{"formula": "NiSi", "sg": "Pnma", "case": "randomly placed interstitial C atoms, 6.2 per 100 lattice sites, begun on the site that a learned potential chose", "xc": "PBEsol", "remark": "the interstitials may not be on their most stable site; many defects may have changed form on relaxing; a cell changed shape, which a film might not allow", "electronic density of states at the Fermi energy, N(EF) [states/(eV atom)]": 0.33}